When Al2Pt4MnV in P4mm, #99 (strained +2.25% in shear between [100] and [001]) is calculated with HSE, the calculated bandgap is 0.00 eV. When CoFeSi in Pnma, #62 (under 2.5 GPa pressure) is calculated with r²SCAN, the net magnetization is 1.11 Bohr magnetons per atom. We ran HSE12s on Cd5Mg2Te7 in R3m, #160 and found that its calculated lowest direct band-gap energy E_dir is 1.902 eV. We ran r²SCAN on SrSb4 in P21/c, #14 and found that its formation energy is -0.40 eV/atom. When C18H14O2S2 in P-1, #2 (under 4 GPa pressure) is calculated with MGGAC (remark: doubtful), the orientationally averaged effective hole mass (harmonic average) is 1.259 m_e. When WIr2Co in Ama2 is calculated with GGA-PBEsol, the bulk modulus is 353 GPa. When Al3Cu2RhSc3 in P-62m, #189 is calculated with WC, the average DOS within approximately ±0.2 eV of the Fermi level is 0.842 states/eV per atom. We ran HSE06+D3(BJ) on TiMo2S2Se4 in P3m1 (-3% uniaxial strain along [1-100]) and found that its average DOS within approximately ±0.2 eV of the Fermi level is 0.100 states/eV per atom. When platinum dinitride in Pa-3, #205 (ε_[001] = +0.5%, uniaxial) is calculated with HSE, the calculated lowest direct band-gap energy E_dir is 2.862 eV, the strain energy per atom is 0.585 meV atom⁻¹ and the uniaxial stress (tension positive) is 4.087 GPa. When KSbCl4 in C2/m, #12 is calculated with HSE06+D3(BJ), the calculated lowest direct band-gap energy E_dir is 2.883 eV and the orientationally averaged effective hole mass (harmonic average) is 1.324 m_e. We ran HSE12 on Al4NiCoPt2 in P4mm, #99 and found that its average DOS within approximately ±0.2 eV of the Fermi level is 0.259 states/eV per atom. We ran r²SCAN on AuPtTi in I4mm, #107 and found that its average volume per atom is 16.2 Å^3/atom.